DFT results

crystal, symmetry, method, remark, result
orthorhombic AuScTe₂, No. 38, r²SCAN+rVV10, "metallic, and in good metals electrons carry most of the heat", bulk/shear modulus ratio 1.99; speed of longitudinal sound waves 3.70 km s⁻¹; transverse sound velocity 2.03 km s⁻¹; average sound velocity 2.26 km s⁻¹; Debye temperature (ΘD) 230 K; lower limit of lattice thermal conductivity 0.50 W/mK
trigonal AsP, No. 164, r²SCAN+rVV10, -, Vzz at the As nucleus -12.6 ×10²¹ V/m²; EFG asymmetry (As) 0.00; As quadrupolar coupling constant CQ (absolute value) 94.5 MHz; maximum arsenic nuclear quadrupole resonance (NQR) frequency 47.3 MHz; Vzz at the P nucleus -5.60 ×10²¹ V/m²; EFG asymmetry (P) 0.00
Tl2CaF8, C2/m, r2SCAN meta-GGA, -, electron mass 4° off the [101̄] direction 0.54 mₑ; electron effective mass along the b axis 0.59 mₑ; electron effective mass along a direction 23° from the reciprocal axis c* 0.82 mₑ
orthorhombic AuPt₅Y₂, No. 55, r2SCAN meta-GGA, -, compression modulus 176 GPa
tetragonal BaCsO₄Pu, No. 107, r²SCAN shifted to the HSE06 gap, -, photon energy hν at the 1 per micron onset of direct absorption 3.14 eV; calculated E_onset − Eg 0.33 eV; photon energy hν at the 10 per micron onset of direct absorption 3.45 eV; absorption coefficient at 589 nm from direct transitions 0.00 per μm; photovoltaic efficiency limit of a 0.5 μm film from direct optical transitions 2.0 %
orthorhombic CuGa, No. 62, r2SCAN meta-GGA, -, "abs. cross section per particle volume (small sphere in water, 400–700 nm) 7.8 μm²/μm³; abs. cross section per particle volume (small sphere in water, 700–1350 nm) 3.7 μm²/μm³"
monoclinic Br₆KPdTl, No. 5, r²SCAN+rVV10, -, calculated direct band gap 1.21 eV; calculated Eg (with SOC) 1.10 eV
LaRu3B2, P6/mmm, r2SCAN meta-GGA, -, mean La Bader volume 18.3 Å^3; mean Ru Bader volume 15.6 Å^3; mean B Bader volume 8.2 Å^3